Simulation summary

According to r2SCAN ΔSCF on r2SCAN+rVV10 geometries, a surface Zr atom (bonded to 6 O, and to O of the adsorbate; 1.2 Å below the adsorbate-free surface's top heavy atom) beside intact adsorbed benzaldehyde on hydroxylated monoclinic ZrO2 (-111) facet with 4.5 μ-OH groups per nm² (adsorbate coverage of 0.75 per nm²) (remark: its lab check passed, but had no case like this; a bond of the surface opens; less sure for a transition metal in a compound) has a Zr 3d5/2 binding energy shift relative to the substrate peak of 0.18 eV, an initial-state component of the Zr 3d5/2 binding energy shift with respect to the substrate line of 0.09 eV and a relaxation contribution to the Zr 3d5/2 chemical shift with respect to the substrate peak of 0.09 eV.